Computed values

Formula; Case; Method; Remark; Result
amorphous oxide with a metal composition of In:Ga:Zn = 3:2:1; In atom (bonded to 6 O at 2.11 to 2.39 Å), sample 2, generated by quenching, no defect introduced; HSE06 on r2SCAN geometries; "such values missed their lab check, which had only other elements; a learned potential made the glass"; QCC C_Q for In-115 -164 MHz
reduced-density amorphous InGaZnO4 (ρ = 5.24 g cm⁻³); "In atom (with a share of the trapped electrons; neighbours O at 2.14, 2.22 and 2.27 Å; nearest metal Zn at 2.80 Å; 3.99 Å from the defect) at interstitial H (charge -1; as a hydroxyl; nearest metals Ga at 2.3 Å, Zn at 2.6 Å, Ga at 2.7 Å, Ga at 3.0 Å and In at 3.6 Å)"; HSE06 on r2SCAN geometries; "such values missed their lab check, which had only other elements; a learned potential made the glass; metals trap two of the electrons, and in HSE06 such forms are almost never as stable as charge +1"; "QCC C_Q for In-115 421 MHz; quadrupolar asymmetry 0.69"
amorphous In-Ga oxide (In:Ga = 3:1); In atom (bonded to 6 O at 2.10 to 2.41 Å) (the lower in coupling of 2 such), defect-free, quenched sample 4; HSE06 on r2SCAN geometries; "such values missed their lab check, which had only other elements; a learned potential made the glass"; QCC C_Q for In-115 -145 MHz
In2O3 with an amorphous structure; "In atom (neighbours O at 2.05, 2.14, 2.15, 2.35 and 2.55 Å; H at 1.84 Å; nearest metal In at 3.18 Å; 1.84 Å from the defect) at interstitial H (charge -1; as H on metal; nearest metals In at 1.8 Å, In at 2.0 Å, In at 2.8 Å, In at 3.2 Å and In at 3.3 Å)"; HSE06 on r2SCAN geometries; "such values missed their lab check, which had only other elements; a learned potential made the glass; usually not the lowest form at this charge; the sign means little, as η is near 1"; "QCC C_Q for In-115 -278 MHz; quadrupolar asymmetry 1"
amorphous oxide with a metal composition of In:Ga:Zn = 10:1:1; "In atom (bonded to 6 O; 3.84 Å from the defect) at an O vacancy holding one H (charge -1; as H on metal; the missing O was bonded to 4 In; nearest metals In at 1.7 Å, In at 1.9 Å, In at 2.2 Å, In at 3.1 Å and In at 3.7 Å)"; LAK on r2SCAN geometries; "such values missed their lab check, which had only other elements; a learned potential made the glass; it may ionize in a larger cell; metals trap two of the electrons, and in HSE06 such forms are almost never as stable as charge +1"; QCC C_Q for In-115 -136 MHz
amorphous oxide with a metal composition of In:Ga:Zn = 5:1:3; "In atom (bonded to 6 O; 3.68 Å from the defect) at an O vacancy holding one H (charge +1; as H on metal; the missing O was bonded to 1 Ga and 2 Zn; nearest metals Ga at 1.8 Å, Zn at 2.0 Å, Zn at 2.3 Å, Zn at 2.9 Å and Zn at 3.2 Å)"; r2SCAN meta-GGA; "such values missed their lab check, which had only other elements; a learned potential made the glass"; "QCC C_Q for In-115 276 MHz; quadrupolar asymmetry 0.62"
amorphous oxide with a metal composition of In:Ga:Zn = 2:1:1; "In atom (bonded to 6 O; 3.03 Å from the defect) at interstitial H (charge +1; as a hydroxyl; nearest metals Zn at 2.3 Å, Ga at 2.4 Å, Zn at 2.9 Å, Zn at 3.0 Å and In at 3.0 Å)"; HSE06 on r2SCAN geometries; "such values missed their lab check, which had only other elements; a learned potential made the glass; the structure isn't a minimum in HSE06"; QCC C_Q for In-115 154 MHz
amorphous In-Zn-O with In:Zn = 5:1; In atom (bonded to 6 O at 2.03 to 2.46 Å), sample 2, generated by quenching, no defect introduced; r2SCAN meta-GGA; "such values missed their lab check, which had only other elements; a learned potential made the glass"; "QCC C_Q for In-115 -344 MHz; quadrupolar asymmetry 0.19"
amorphous oxide with a metal composition of In:Ga:Zn = 2:2:1; In atom (bonded to 6 O at 2.03 to 2.42 Å), sample 5, generated by quenching, no defect introduced; r2SCAN meta-GGA; "such values missed their lab check, which had only other elements; a learned potential made the glass"; "QCC C_Q for In-115 -362 MHz; quadrupolar asymmetry 0.81"
amorphous oxide with a metal composition of In:Ga:Zn = 1:3:2; "In atom (bonded to 6 O; to 5 O without the defect; 2.71 Å from the defect) at interstitial H (charge +1; as a hydroxyl; nearest metals Zn at 2.4 Å, Zn at 2.5 Å, In at 2.6 Å, Ga at 2.6 Å and In at 2.7 Å)"; r2SCAN meta-GGA; "such values missed their lab check, which had only other elements; a learned potential made the glass"; "QCC C_Q for In-115 -305 MHz; quadrupolar asymmetry 0.86"
amorphous oxide with a metal composition of In:Ga:Zn = 3:1:2; "In atom (bonded to 5 O; 2.81 Å from the defect) at interstitial H (charge -1; as H on metal; nearest metals In at 1.8 Å, Zn at 1.8 Å, In at 2.8 Å, Zn at 2.8 Å and Zn at 3.0 Å)"; LAK on r2SCAN geometries; "such values missed their lab check, which had only other elements; a learned potential made the glass; usually not the lowest form at this charge; includes a lasting rearrangement of the glass"; QCC C_Q for In-115 -271 MHz
amorphous In-Ga-O with In:Ga = 2:1; In atom (bonded to 6 O at 2.08 to 2.33 Å), sample 1, generated by quenching, no defect introduced; r2SCAN meta-GGA; "such values missed their lab check, which had only other elements; a learned potential made the glass"; "QCC C_Q for In-115 92 MHz; quadrupolar asymmetry 0.22"
amorphous In-Ga-Zn oxide (In:Ga:Zn = 4:1:1); In atom (bonded to 5 O at 2.05 to 2.26 Å), defect-free, quenched sample 2; r2SCAN meta-GGA; "such values missed their lab check, which had only other elements; a learned potential made the glass"; "QCC C_Q for In-115 -356 MHz; quadrupolar asymmetry 0.66"
amorphous In-Zn oxide (In:Zn = 2:1); "In atom (with a share of the trapped electrons; neighbours O at 2.21, 2.21, 2.26, 2.30 and 2.37 Å; nearest metal In at 3.22 Å; 1.79 Å from the defect) at an O vacancy (charge 0; the missing O was bonded to 3 In; nearest metals In at 1.7 Å, In at 1.8 Å, In at 2.8 Å, In at 3.3 Å and In at 3.7 Å)"; LAK on r2SCAN geometries; "such values missed their lab check, which had only other elements; a learned potential made the glass"; "QCC C_Q for In-115 140 MHz; quadrupolar asymmetry 0.60"
amorphous oxide with a metal composition of In:Ga:Zn = 1:3:6; In atom (bonded to 6 O at 2.10 to 2.34 Å), sample 1, generated by quenching, no defect introduced; r2SCAN with semicore states; "such values missed their lab check, which had only other elements; a learned potential made the glass"; QCC C_Q for In-115 -189 MHz
amorphous oxide with a metal composition of In:Ga:Zn = 4:2:3; "In atom (with a share of the trapped electrons; neighbours O at 2.12, 2.13, 2.13 and 2.14 Å; nearest metal In at 2.89 Å; 2.88 Å from the defect) at interstitial H (charge -1; as a hydroxyl; nearest metals Zn at 2.4 Å, Zn at 2.4 Å, Ga at 2.5 Å, Zn at 2.6 Å and Ga at 2.8 Å)"; LAK on r2SCAN geometries; "such values missed their lab check, which had only other elements; a learned potential made the glass; it may ionize in a larger cell; metals trap two of the electrons, and in HSE06 such forms are almost never as stable as charge +1"; "QCC C_Q for In-115 223 MHz; quadrupolar asymmetry 0.45"